Task: estimate the DFT (PBEsol) result for a (010)-oriented surface of RbAgHgSe₂ in C2/m (6.6 Å thick).
Answer: ionization potential 4.32 eV

Q: What does optPBE-vdW give for a (001)-oriented surface of AuInTe₂ in I-42m (13.8 Å thick)?
A: The ionization potential is 5.72 eV.